We ran r2SCAN molecular dynamics on a recoil event initiated on the indium sublattice of InGaAs2 (CuAu-ordered ZB, knock-on atom with 4 As neighbours, 144-atom box at 0 K, recoil direction [1 0.68 -0.52], 62° off the nearest bond, undeflected path passing 1.3 Å from the As atom 4.7 Å ahead) (remark: not checked against measurements; from the kinematics of one head-on collision with a free atom) and found that its threshold H ion energy for any lasting displacement damage is 301 eV, its threshold He ion energy for any lasting displacement damage is 79.9 eV, its threshold B ion energy for any lasting displacement damage is 33.1 eV, its threshold F ion energy for any lasting displacement damage is 21.3 eV, its threshold Ar ion energy for any lasting displacement damage is 13.6 eV and its threshold As ion energy for any lasting displacement damage is 10.9 eV.